Computed values

Formula	Space group	Method	Result
ZnGd$_{2}$SeS$_{3}$	Pc, No. 7	DFT-PBE	heat of formation -1.64 eV per atom
Co$_{2}$MnScGe$_{2}$	Pmn2$_{1}$, No. 31	DFT-r2SCAN	energy difference ΔE = E(AFM) − E(FM) with both states in the same structure -22.7 meV per magnetic atom; change in the magnetic energy difference (antiparallel minus parallel) per 1% volume increase -4.35 meV per magnetic atom; relative volume excess of the ferromagnetic state over the antiparallel spin state -2.00 %; ferromagnetic moment size normalised to that in the antiparallel configuration 0.82